DFT results

## elemental gadolinium (space group Cmme, no. 67)
DFT (r2SCAN) results
states at the Fermi level per eV per atom of its element (Gd 5d): 0.62
states at the Fermi level per eV per atom of its element (Gd 4f): 0.017

## Tc2O3Cl4 (space group C2/m)
r2SCAN+rVV10 results
states at the Fermi level per eV per atom of its element (Tc 4d): 0.28
states at the Fermi level per eV per atom of its element (O 2p): 0.11
states at the Fermi level per eV per atom of its element (Cl 3p): 0.020

## Ir2Zn5Ga (space group Immm)
DFT (r2SCAN) results
states at the Fermi level per eV per atom of its element (Ir 5d): 0.38
states at the Fermi level per eV per atom of its element (Zn 3d): 0.007
states at the Fermi level per eV per atom of its element (Ga 4s): 0.070
states at the Fermi level per eV per atom of its element (Ga 4p): 0.25

## Sr2Mg6IrPt (space group Fm-3m)
DFT (r2SCAN) results
states at the Fermi level per eV per atom of its element (Sr 4d): 0.74
states at the Fermi level per eV per atom of its element (Ir 5d): 0.26
states at the Fermi level per eV per atom of its element (Pt 5d): 0.11

## EuPd2Y (space group Amm2, no. 38)
DFT (r2SCAN) results
states at the Fermi level per eV per atom of its element (Eu 5d): 0.55
states at the Fermi level per eV per atom of its element (Eu 4f): 0.70
states at the Fermi level per eV per atom of its element (Y 4d): 0.73
states at the Fermi level per eV per atom of its element (Pd 4d): 0.10

## GeV12Zn3 (space group Pmmm, no. 47)
DFT (r2SCAN) results
states at the Fermi level per eV per atom of its element (V 3d): 1.04
states at the Fermi level per eV per atom of its element (Zn 3d): 0.033
states at the Fermi level per eV per atom of its element (Ge 4s): 0.021
states at the Fermi level per eV per atom of its element (Ge 4p): 0.16

## N2Pb3Sr9 (space group P-3m1, no. 164)
DFT (r2SCAN) results
states at the Fermi level per eV per atom of its element (Sr 4d): 0.30
states at the Fermi level per eV per atom of its element (Pb 6s): 0.004
states at the Fermi level per eV per atom of its element (Pb 6p): 1.10
states at the Fermi level per eV per atom of its element (N 2p): 0.081

## CoNi4Sc5 (space group P4/mmm, no. 123)
DFT (r2SCAN) results
states at the Fermi level per eV per atom of its element (Sc 3d): 0.49
states at the Fermi level per eV per atom of its element (Co 3d): 0.27
states at the Fermi level per eV per atom of its element (Ni 3d): 0.48

## Pd12CuIn3 (space group P4/mmm)
DFT (r2SCAN) results
states at the Fermi level per eV per atom of its element (Pd 4d): 0.70
states at the Fermi level per eV per atom of its element (Cu 3d): 0.19
states at the Fermi level per eV per atom of its element (In 5s): 0.15
states at the Fermi level per eV per atom of its element (In 5p): 0.16

## AlFe4Sc (space group F-43m, no. 216)
DFT (r2SCAN) results
states at the Fermi level per eV per atom of its element (Sc 3d): 0.87
states at the Fermi level per eV per atom of its element (Fe 3d): 1.08
states at the Fermi level per eV per atom of its element (Al 3p): 0.40

## YAu2Si (space group Cmcm)
DFT (r2SCAN) results
states at the Fermi level per eV per atom of its element (Y 4d): 0.49
states at the Fermi level per eV per atom of its element (Au 5d): 0.12
states at the Fermi level per eV per atom of its element (Si 3p): 0.48

## Ag4AuZn8 (space group Pmm2)
DFT (r2SCAN) results
states at the Fermi level per eV per atom of its element (Ag 4d): 0.031
states at the Fermi level per eV per atom of its element (Au 5d): 0.044
states at the Fermi level per eV per atom of its element (Zn 3d): 0.004

## AuSc4Se2Te (space group P2/m, no. 10)
DFT (r2SCAN) results
states at the Fermi level per eV per atom of its element (Au 5d): 0.060
states at the Fermi level per eV per atom of its element (Sc 3d): 0.92
states at the Fermi level per eV per atom of its element (Te 5s): 0.004
states at the Fermi level per eV per atom of its element (Te 5p): 0.077
states at the Fermi level per eV per atom of its element (Se 4p): 0.063

## CoInZr (space group Pmma, no. 51)
DFT (r2SCAN) results
states at the Fermi level per eV per atom of its element (Zr 4d): 0.49
states at the Fermi level per eV per atom of its element (Co 3d): 0.67
states at the Fermi level per eV per atom of its element (In 5s): 0.018
states at the Fermi level per eV per atom of its element (In 5p): 0.29

## MnSn2Ta6 (space group P-62m, no. 189)
DFT (r2SCAN) results
states at the Fermi level per eV per atom of its element (Ta 5d): 0.66
states at the Fermi level per eV per atom of its element (Mn 3d): 0.70
states at the Fermi level per eV per atom of its element (Sn 5s): 0.009
states at the Fermi level per eV per atom of its element (Sn 5p): 0.084

## LaOSc2Zr (space group P4/mmm, no. 123)
DFT (r2SCAN) results
states at the Fermi level per eV per atom of its element (La 5d): 0.56
states at the Fermi level per eV per atom of its element (La 4f): 0.27
states at the Fermi level per eV per atom of its element (Sc 3d): 0.93
states at the Fermi level per eV per atom of its element (Zr 4d): 2.20
states at the Fermi level per eV per atom of its element (O 2p): 0.030

## Ir2La6NPt (space group P21/c, no. 14)
DFT (r2SCAN) results
states at the Fermi level per eV per atom of its element (La 5d): 0.91
states at the Fermi level per eV per atom of its element (La 4f): 0.083
states at the Fermi level per eV per atom of its element (Ir 5d): 0.24
states at the Fermi level per eV per atom of its element (Pt 5d): 0.11
states at the Fermi level per eV per atom of its element (N 2p): 0.12

## Ag2AlSr8 (space group Cm, no. 8)
DFT (r2SCAN) results
states at the Fermi level per eV per atom of its element (Sr 4d): 0.64
states at the Fermi level per eV per atom of its element (Ag 4d): 0.021
states at the Fermi level per eV per atom of its element (Al 3p): 0.91

## BaPd6Sn4 (space group P-6m2, no. 187)
DFT (r2SCAN) results
states at the Fermi level per eV per atom of its element (Ba 5d): 0.59
states at the Fermi level per eV per atom of its element (Pd 4d): 0.26
states at the Fermi level per eV per atom of its element (Sn 5s): 0.051
states at the Fermi level per eV per atom of its element (Sn 5p): 0.46

## Ir3Pt3Zr2 (space group Pmmm, no. 47)
DFT (r2SCAN) results
states at the Fermi level per eV per atom of its element (Zr 4d): 0.14
states at the Fermi level per eV per atom of its element (Ir 5d): 0.73
states at the Fermi level per eV per atom of its element (Pt 5d): 0.45

## Hf3Ru4Ti (space group Pmmm, no. 47)
DFT (r2SCAN) results
states at the Fermi level per eV per atom of its element (Hf 5d): 0.16
states at the Fermi level per eV per atom of its element (Ti 3d): 0.32
states at the Fermi level per eV per atom of its element (Ru 4d): 0.11

## GdIn (space group Pmmm, no. 47)
DFT (r2SCAN) results
states at the Fermi level per eV per atom of its element (Gd 5d): 0.72
states at the Fermi level per eV per atom of its element (Gd 4f): 0.043
states at the Fermi level per eV per atom of its element (In 5s): 0.043
states at the Fermi level per eV per atom of its element (In 5p): 0.27

## Ca4InZn2 (space group R-3m, no. 166)
DFT (r2SCAN) results
states at the Fermi level per eV per atom of its element (Ca 3d): 0.73
states at the Fermi level per eV per atom of its element (Zn 3d): 0.003
states at the Fermi level per eV per atom of its element (In 5s): 0.051
states at the Fermi level per eV per atom of its element (In 5p): 0.20

## LaPd2ScSi2 (space group P-3m1, no. 164)
DFT (r2SCAN) results
states at the Fermi level per eV per atom of its element (La 5d): 0.55
states at the Fermi level per eV per atom of its element (La 4f): 0.069
states at the Fermi level per eV per atom of its element (Sc 3d): 0.36
states at the Fermi level per eV per atom of its element (Pd 4d): 0.19
states at the Fermi level per eV per atom of its element (Si 3p): 0.35

## Ca2Ge2Ir (space group C2/m, no. 12)
DFT (r2SCAN) results
states at the Fermi level per eV per atom of its element (Ca 3d): 0.26
states at the Fermi level per eV per atom of its element (Ir 5d): 0.43
states at the Fermi level per eV per atom of its element (Ge 4s): 0.019
states at the Fermi level per eV per atom of its element (Ge 4p): 0.31

## IrRh3V12 (space group Pmmm, no. 47)
DFT (r2SCAN) results
states at the Fermi level per eV per atom of its element (V 3d): 0.52
states at the Fermi level per eV per atom of its element (Rh 4d): 0.24
states at the Fermi level per eV per atom of its element (Ir 5d): 0.17

## Ga2Ru3Zr2 (space group C2/m, no. 12)
DFT (r2SCAN) results
states at the Fermi level per eV per atom of its element (Zr 4d): 0.32
states at the Fermi level per eV per atom of its element (Ru 4d): 0.69
states at the Fermi level per eV per atom of its element (Ga 4s): 0.050
states at the Fermi level per eV per atom of its element (Ga 4p): 0.33

## CaIr2Zn4 (space group I4/mmm, no. 139)
DFT (r2SCAN) results
states at the Fermi level per eV per atom of its element (Ca 3d): 0.41
states at the Fermi level per eV per atom of its element (Ir 5d): 0.96
states at the Fermi level per eV per atom of its element (Zn 3d): 0.017

## Ca3Cu2Zn (space group P4/mmm)
DFT (r2SCAN) results
states at the Fermi level per eV per atom of its element (Ca 3d): 0.82
states at the Fermi level per eV per atom of its element (Cu 3d): 0.069
states at the Fermi level per eV per atom of its element (Zn 3d): 0.007

## Ag4GaSr2Zn3 (space group P-4m2, no. 115)
DFT (r2SCAN) results
states at the Fermi level per eV per atom of its element (Sr 4d): 0.58
states at the Fermi level per eV per atom of its element (Ag 4d): 0.041
states at the Fermi level per eV per atom of its element (Zn 3d): 0.005
states at the Fermi level per eV per atom of its element (Ga 4s): 0.039
states at the Fermi level per eV per atom of its element (Ga 4p): 0.75

## LaIn8 (space group I4/mmm)
DFT (r2SCAN) results
states at the Fermi level per eV per atom of its element (La 5d): 0.73
states at the Fermi level per eV per atom of its element (La 4f): 0.20
states at the Fermi level per eV per atom of its element (In 5s): 0.13
states at the Fermi level per eV per atom of its element (In 5p): 0.34

## AlLaPdZn2 (space group Imm2, no. 44)
DFT (r2SCAN) results
states at the Fermi level per eV per atom of its element (La 5d): 1.19
states at the Fermi level per eV per atom of its element (La 4f): 0.13
states at the Fermi level per eV per atom of its element (Pd 4d): 0.25
states at the Fermi level per eV per atom of its element (Zn 3d): 0.014
states at the Fermi level per eV per atom of its element (Al 3p): 0.84